{"formula": "bare W(110) slab", "case": "reaction Mo(cht)(CO)3 → C10H7MoO3* + H* (by C-H scission; Mo(cht)(CO)3 = tricarbonyl(cycloheptatriene)molybdenum) at a full inhibitor layer of butanethiol (bound by BuSH → C4H9S* + ½ H2; 6.1 per nm²), 1.48 nm² cell", "xc": "optB88-vdW//r2SCAN+rVV10", "remark": "not checked against measurements; from a constrained structure, not a true saddle; its electronic state is in doubt; the inhibitors move aside, over an unknown barrier", "activation barrier (from the adsorbed state) [eV]": 7.87}
{"formula": "clean (100)-oriented TiN surface", "case": "reaction Ru(EtCp)(NC4H4) → C11H12NRu* + H* (by C-H scission, with the H going to the surface's N; Ru(EtCp)(NC4H4) = (ethylcyclopentadienyl)(pyrrolyl)ruthenium), 1.16 nm² cell", "xc": "r2SCAN+rVV10", "remark": "this method missed its lab check on barriers; a lower, reacted state exists; crowded by its periodic images", "activation barrier (from the adsorbed state) [eV]": 0.99}
{"formula": "β-Si3N4(0001) with 6.0 OH and 6.0 NH per nm², carrying the product of O-H* + RuCp2 → O-Ru(C5H5)* + CpH", "case": "reaction Ru(C5H5)* + H2 → RuH(C5H5)* + H* (with that H on an atom that held the fragment), 1.50 nm² cell", "xc": "r2SCAN+rVV10", "remark": "not checked against measurements; a higher saddle may lie on the way; an unconfirmed saddle; the slab has a lower form", "activation barrier (from the adsorbed state) [eV]": 0.99, "transition-state energy (relative to the separated reactants) [eV]": 0.42}
{"formula": "SiO2(101) (α-cristobalite, OCH3 coverage 4.9 nm⁻²)", "case": "reaction OMe* + HfCl4 → Cl* + HfCl3(OMe), 1.63 nm² cell", "xc": "HSE06-D3(BJ)//r2SCAN+rVV10", "remark": "r2SCAN+rVV10 missed its lab check on barriers", "activation barrier (from the adsorbed state) [eV]": 1.40, "transition-state energy (relative to the separated reactants) [eV]": 0.35}
{"formula": "bare Ru(10-10)", "case": "reaction Hf(NMe2)4 → Hf(NMe2)3* + NMe2* (Hf(NMe2)4 = tetrakis(dimethylamido)hafnium) at a full inhibitor layer of (dimethylamino)trimethylsilane (bound by SiMe3(NMe2) → SiC5H14N* + ½ H2; 2.2 per nm²), 0.92 nm² cell", "xc": "rev-vdW-DF2//r2SCAN+rVV10", "remark": "not checked against measurements; an unconfirmed saddle; crowded by its periodic images; its electronic state is in doubt; r2SCAN+rVV10's magnetism here may be an artefact; the inhibitors move aside, over an unknown barrier", "activation barrier (from the adsorbed state) [eV]": 2.31}
{"formula": "a-HfO2 (6.7 OH/nm²)", "case": "reaction C5H9O2* + H2O → tBuCOOH + OH* at a full inhibitor layer of pivalic acid (bound by tBuCOOH + OH* → C5H9O2* + H2O; 3.3 per nm²), 1.19 nm² cell", "xc": "ωB97M-V//r2SCAN+rVV10", "remark": "r2SCAN+rVV10 missed its lab check on layers' densities and losses; a higher saddle may lie on the way; includes a rearrangement of the surface; one patch of a glass that a learned potential made", "activation barrier (from the adsorbed state) [eV]": 1.35}